Calculated properties

Ru(0001) surface with a 1/4 ML p(2×2) oxygen adlayer in hcp hollow sites, Si atom (in ISi; bonded to I, and to O and Ru of the surface) of reacted SiI4 (split into ISi (on O and Ru) and 3 × I (on Ru)), surface concentration Γ = 0.99 nm⁻² by PBEsol ΔSCF on r2SCAN+rVV10 geometries (remark: not checked against measurements; other products may be lower) => Si 2p3/2 binding energy shift relative to Si bonded to 4 I in gas-phase SiI4, with the work function of the adsorbate-free surface added -3.09 eV
hydroxylated α-Al2O3(0001) termination with 15.3 μ-OH/nm², Si atom (in SiH3; bonded to 3 H, and to O of the surface) of the adsorbed product of the step O-H* + Si2H6 → O-SiH3* + SiH4, surface concentration Γ = 0.73 nm⁻² by r2SCAN ΔSCF on r2SCAN+rVV10 geometries (remark: not checked against measurements; the product may have lower forms) => Si 2p3/2 binding energy shift relative to Si bonded to 3 H and Si in gas-phase Si2H6 -0.99 eV, Si 2p3/2 chemical shift in the initial-state approximation, referenced to silicon bonded to 3 H and one Si in the free Si2H6 molecule -0.35 eV, ΔBE_final-state(Si 2p3/2) vs. Si bonded to 3 H and Si in Si2H6(g) -0.64 eV
pristine p(2×2)-reconstructed Si(100) with buckled dimers, Si atom (in F3Si; bonded to 3 F, and to Si of the surface) of reacted SiF4 (split into F3Si (on Si) and F (on Si)), surface concentration Γ = 0.85 nm⁻² by r2SCAN ΔSCF on r2SCAN+rVV10 geometries (remark: not checked against measurements; other products may be lower) => Si 2p3/2 BE shift from Si with 4 bonded F neighbors in SiF4 vapor -3.94 eV, Si 2p3/2 CLS in the initial-state approximation, relative to Si bonded to 4 F in an isolated SiF4 molecule -0.93 eV, final-state term of ΔBE(Si 2p3/2) vs. gas-phase SiF4 (reference Si bonded to 4 F) -3.01 eV
bare Ir(111), Si atom (bonded to 3 C and Cl) of intact adsorbed SiMe3Cl, coverage 0.98 per nm² by r2SCAN ΔSCF on r2SCAN+rVV10 geometries (remark: not checked against measurements; at best metastable, as a reacted form is lower) => Si 2p3/2 core-level shift relative to Si bonded to 3 C and Cl in gas-phase SiMe3Cl (adsorbate-free surface's work function added) -0.37 eV, initial-state part of the Si 2p3/2 shift (relative to Si bonded to 3 C and Cl in gaseous SiMe3Cl, after adding the adsorbate-free surface's work function) 1.42 eV, final-state (screening) part of the Si 2p3/2 shift (relative to Si bonded to 3 C and Cl in gaseous SiMe3Cl, after adding the adsorbate-free surface's work function) -1.79 eV
dried amorphous SiO2 substrate with exposed, strained silicon sites and 1.4 × 10¹⁴ free OH groups per cm², Si atom (in Cl5Si2; bonded to 2 Cl and Si, and to O of the surface) of reacted Si2Cl6 (split into Cl5Si2 (on O) and Cl (on Si)), surface concentration Γ = 0.69 nm⁻² by HSE06 ΔSCF on r2SCAN+rVV10 geometries (remark: not checked against measurements; one small patch, and a learned potential made the glass; the surface is metastable, as it has a lower form; other products may be lower) => Si 2p3/2 binding energy shift relative to Si bonded to 3 Cl and Si in gas-phase Si2Cl6 -0.63 eV
a-InGaZnO4 with OH coverage of 6.9 nm⁻², Si atom (in C6H15O3Si; bonded to 3 O, and to O of the surface) of the adsorbed product of the step O-H* + Si(OEt)4 → O-Si(OEt)3* + EtOH, surface concentration Γ = 0.86 nm⁻² by HSE06 ΔSCF on r2SCAN+rVV10 geometries (remark: not checked against measurements; one small patch, and a learned potential made the glass; the surface is metastable, as it has a lower form; the product may have lower forms) => core-level Si 2p3/2 binding-energy shift (relative to Si bonded to 4 O in gaseous Si(OEt)4) -0.65 eV
Mo(110) with one threefold-site O atom per two top-layer Mo atoms (2×1 periodicity), Si atom (in C6H16NSi; bonded to 2 H and N, and to O of the surface) of reacted SiH3(NiPr2) (split into C6H16NSi (on O) and H (on Mo)), surface concentration Γ = 0.89 nm⁻² by PBEsol ΔSCF on r2SCAN+rVV10 geometries (remark: not checked against measurements; other products may be lower) => Si 2p3/2 core-level shift with respect to gaseous SiH3(NiPr2) (its Si bound to 3 H and N) after addition of the adsorbate-free surface work function -0.06 eV